First-principles data

formula  space group  method  result
Cd2HgMg3Se6  P3m1  DFT (LDA)  hole eff. mass (directional harmonic avg.) 0.305 mₑ
Sc2GeO2  I4/mmm  DFT-PBEsol  V/N 15.5 Å^3/atom